First-principles data

Task: estimate the r²SCAN result for an O atom (bonded to 1 In and 3 Zn; 3.59 Å from the defect) at an O vacancy holding one H (charge -1; as H on metal; the missing O was bonded to 2 In and 2 Zn; nearest metals Zn at 1.8 Å, Zn at 2.0 Å, In at 2.3 Å, In at 2.7 Å and Zn at 3.4 Å) in non-crystalline In-Zn oxide of metal composition In:Zn = 1:5 (remark: not checked against measurements; a learned potential made the glass; it may ionize in a larger cell; metals trap two of the electrons, and in HSE06 such forms are almost never as stable as charge +1; without the cell's charged background, about 0.2 eV higher per unit of positive charge; with the core hole its sign may differ).
Answer: initial-state O 1s binding-energy shift (relative to its element's mean in the defect-free film) -0.08 eV and initial-state O 1s binding-energy shift (relative to the same atom without the defect) -0.01 eV

Q: What does r²SCAN give for an O atom (bonded to 1 In and 2 Ga; 3.06 Å from the defect) at an O vacancy holding two H (charge +2; as one H on metal and a hydroxyl; the missing O was bonded to 3 Ga; nearest metals Ga at 1.8 Å, Ga at 2.1 Å, Ga at 2.1 Å, Ga at 3.1 Å and Ga at 3.6 Å) in non-crystalline In-Ga oxide of metal composition In:Ga = 1:5 (remark: not checked against measurements; a learned potential made the glass; without the cell's charged background, about 0.2 eV higher per unit of positive charge; with the core hole its sign may differ)?
A: The initial-state O 1s binding-energy shift (relative to its element's mean in the defect-free film) is 0.12 eV and the initial-state O 1s binding-energy shift (relative to the same atom without the defect) is 0.05 eV.